{"compound": "wurtzite AlN", "space_group": "P63mc", "system": "Ge on Al's site next to O on N's site, charge -2, Cs symmetry, atom: the defect's O, with 3 Al as neighbours", "method": "HSE06 at r2SCAN's lattice", "highest single-atom vibrational wavenumber in a 72-site cell with one k-point and all other atoms frozen [cm-1]": 619}
{"compound": "CH2 adsorbate on the (101) surface of α-cristobalite SiO2 with a single silanol coverage of 4.9 per nm²", "system": "coverage 0.61 per nm², reacted: CH3 (with H from the surface, on O)", "method": "HSE06-D3//r2SCAN+rVV10", "remark": "the same calculation in r2SCAN+rVV10 missed its lab check; other products may be lower", "energy of reactive adsorption from the gas phase, negative for exothermic adsorption [eV]": -3.96}
{"compound": "gaseous AsH(SiH3)", "system": "name: hydrido(silyl)arsenic", "method": "binary-encounter-Bethe (BEB) theory on Hartree-Fock orbitals with an ωB97M-V threshold", "remark": "not checked against measurements", "rate coefficient for ionization by electron impact (Maxwell–Boltzmann distribution, k_BT_e = 2 eV) [m³/s]": 4.1e-16, "rate coefficient for ionization by electron impact (Maxwell–Boltzmann distribution, k_BT_e = 3 eV) [m³/s]": 2.9e-15, "rate coefficient for ionization by electron impact (Maxwell–Boltzmann distribution, k_BT_e = 5 eV) [m³/s]": 1.7e-14, "rate coefficient for ionization by electron impact (Maxwell–Boltzmann distribution, k_BT_e = 10 eV) [m³/s]": 7.7e-14}
{"compound": "an isolated pair of neutral Y and Tl atoms", "system": "lowest electronic state found, head-on collision, by centre-of-mass energy", "method": "scalar-relativistic r2SCAN", "remark": "not checked against measurements; lacks spin-orbit coupling, which matters here", "apsis of the collision at 1 eV [Å]": 2.275, "apsis of the collision at 3 eV [Å]": 2.122, "apsis of the collision at 10 eV [Å]": 1.852, "apsis of the collision at 30 eV [Å]": 1.565, "apsis of the collision at 100 eV [Å]": 1.245}
{"compound": "Ir(cod)Cp adsorbed on Ir(211)", "system": "cod: 1,5-cyclooctadiene", "method": "optB88-vdW//rev-vdW-DF2", "remark": "the same calculation in rev-vdW-DF2 missed its lab check", "formation energy (against Ir(cod)Cp(g)) [eV]": -2.25, "ΔEf (vs. Ir(s), CH4(g), H2(g)) [eV]": 12.08}
{"compound": "Y-for-Hf substitution at the (010)-plane 180° ferroelectric domain wall in o-phase (Pca2_1) Hf0.5Zr0.5O2", "system": "with the tetragonal pattern kept and the polar layers in register, cations ordered in planes that alternate along c, at +1% biaxial strain across the polar axis, charge -1, defect at (0, 0, 0) of the non-polar parent's cell, one defect per 53 Å² of wall, wall moving with oxygen staying in its cation tetrahedron", "method": "r2SCAN on r2SCAN+rVV10 geometries", "remark": "not checked against measurements", "domain-wall motion barrier without the defect, for the same wall area [eV]": 0.203}
{"compound": "bare Mo(110)", "system": "ordered monolayer of the alkyne C6H10 (R-C≡CH → RCC* + ½ H2, R = butyl)", "method": "BEEF-vdW on rev-vdW-DF2 geometries", "remark": "not checked against measurements; a small difference, which magnifies errors", "ΔE_rxn per additional molecule for a coverage change from 3.58 to 4.09 nm⁻² (exothermic if negative) [eV]": -2.4, "ΔE_rxn per additional molecule for a coverage change from 4.09 to 4.77 nm⁻² (exothermic if negative) [eV]": -2.8}
{"compound": "amorphous InGaZnO4", "system": "O atom (bonded to 3 Ga; 2.81 Å from the defect) at interstitial H (charge -1; as H on metal; nearest metals Ga at 1.6 Å, Zn at 1.8 Å, Ga at 2.9 Å, In at 3.0 Å and Ga at 3.2 Å)", "method": "DFT (r2SCAN)", "remark": "not checked against measurements; a learned potential made the glass; usually not the lowest form at this charge; without the cell's charged background, about 0.2 eV higher per unit of positive charge; with the core hole its sign may differ", "initial-state O 1s core-level shift (CLS) from the mean O binding energy in the defect-free film [eV]": 0.34, "initial-state ΔBE(O 1s) vs. the same atom without the defect [eV]": -0.40}
{"compound": "oxygen vacancy near the a-HfO2/a-InGaZnO4 interface", "system": "1.9 Å into the amorphous HfO2 from interface 1, total charge +2, reaction: H in the O vacancy + H on a nearby anion → the vacancy + H2", "method": "HSE06 + transition-state theory with a kT/h prefactor", "remark": "one path at one site in one model; the reactants have a lower arrangement; not checked against measurements", "log10 of the ZPE-corrected forward rate constant in s⁻¹ at 125 °C": 7.9, "log10 of the ZPE-corrected forward rate constant in s⁻¹ at 400 °C": 10.2}
{"compound": "freestanding Ga2O3 membrane with (-201) faces and 10 cation layers, taken from the β polymorph (C2/m)", "system": "pristine surface, indexed using lattice parameters 12.2, 3.0 and 5.8 Å", "method": "LDA on r2SCAN+rVV10 geometries", "remark": "not checked against measurements", "surface energy (mean of both faces) [J/m2]": 1.07, "energy relative to the bulk β (C2/m) phase [meV per cation]": 150.3, "absolute vacuum-level difference between the two surfaces [eV]": 0.00}
{"compound": "amorphous HfO2 with an unpassivated surface", "system": "ligand transfer O* + TiF4 → O-TiF3* + F*, which hands F to a top Hf atom (originally bonded to 5 O), 1.19 nm^2 surface supercell", "method": "HSE06-D3(BJ)//r2SCAN+rVV10", "remark": "not checked against measurements; a higher saddle may lie on the way; one patch of a glass that a learned potential made", "ETS relative to the separated reactants [eV]": -2.32, "activation energy of the reverse reaction [eV]": 0.08}
{"compound": "hydroxylated monoclinic ZrO2(-111), with 4.5 bridging OH per nm²", "system": "tricarbonyl(1,3-cyclohexadiene)ruthenium adsorbed, 1.33 nm² cell", "method": "transition-state theory on optB88-vdW//r2SCAN+rVV10", "remark": "not checked against measurements", "Arrhenius desorption activation energy of the intact molecule at 250 °C [eV]": 0.78, "log10 of the first-order rate constant for molecular desorption in s⁻¹ at 150 °C": 8.9, "log10 of the first-order rate constant for molecular desorption in s⁻¹ at 250 °C": 10.7, "log10 of the first-order rate constant for molecular desorption in s⁻¹ at 350 °C": 11.9, "log10 of the first-order rate constant for molecular desorption in s⁻¹ at 450 °C": 12.8}